Simulation summary

compound; space group; system; theory; remark; result
Pt3PdSe8; R-3m; +5.4% shear strain between [11-20] and [0001]; vdW-DF-cx; -; average DOS within approximately ±0.4 eV of the Fermi level 0.171 states/eV per atom
Gd4PtHg2Ga; Pmmm; -1.5% uniaxial strain along [010]; HISS; -; "average DOS within approximately ±0.2 eV of the Fermi level 0.514 states/eV per atom; spin polarisation in the vicinity of the Fermi level 26.21 %; maximum local spin moment 7.172 μ_B; strain energy per atom 1.207 meV per atom; uniaxial stress (tension positive) -0.835 GPa"
tetragonal CSi₇; P4̄m2; uniaxial strain ε = -1.5% along [110]; MACE-MPA-0 (machine-learned potential); -; "strain energy per atom 0.803 meV per atom; uniaxial stress (tension positive) -0.958 GPa"
rhombohedral KHCl₂; R3̄m; using the KHBr₂ cell parameters; HSE06; -; "average distance from each atom to its closest neighbor 2.028 Å; mean first-shell distance at the Cl site 1.566 Å"
orthorhombic In₂BSbAs₂; Imm2; uniaxial strain ε = +1% along [100]; PET-MAD-S 1.6 (machine-learned potential); -; volume per atom 24.7 Å³ per atom
monoclinic Ge₃Se₄; C2/m; (010) plane strained biaxially by -1.6%; LDA; -; average DOS within approximately ±0.2 eV of the Fermi level 0.368 states/eV per atom
orthorhombic SnGeO₄; Cmmm; -; rigid-ion Morse (force field); without LO-TO splitting; highest phonon wavenumber at q = 0 (without LO–TO splitting) 917 cm⁻¹
Ti2Re2S7Te; Pm; -; rev-vdW-DF2; doubtful: it includes the strain energy of another functional's geometry; E_form -0.94 eV/atom